[PBEsol] tetragonal HfO2 (space group P42/nmc), (100)-oriented surface, 8.9 Å thick layer: surface energy = 1.62 J/m²
[EAM (force field)] TiNiCu (space group I4mm), (110) surface, 10.8 Å film: surface energy = 1.62 J/m²